SCAN+rVV10 run on γ-AlTi, Rh at the Ti position, 25% Rh finished: electronic density of states near the Fermi level (within about 0.4 eV) = 0.722 states/eV per atom
HSE06 hybrid DFT run on Y8GeAs4S3 in R-3m, neutral B interstitial, 32-atom cell finished: electronic density of states near the Fermi level (within about 0.4 eV) = 0.200 states/eV per atom
r2SCAN meta-GGA run on Cu₂Al₂Ag in P4/m finished: electronic density of states near the Fermi level (within about 0.4 eV) = 0.191 states/eV per atom
DFT (PBEsol) run on ZrHf4Co in P4/mmm finished: electronic density of states near the Fermi level (within about 0.4 eV) = 1.146 states/eV per atom